First-principles data

## fluorinated α-phase Al2O3(0001) with 10.2 F per square nanometre, top Al atom (originally bonded to 3 F and 3 O) carrying 2 OCH3 (the surface has 2 F fewer), on a reconstructed surface, cell area 1.37 nm²
r2SCAN+rVV10 results
remark: the surface has many rebuilt forms, and lower ones may exist
outward displacement of the Al atom: 0.06 Å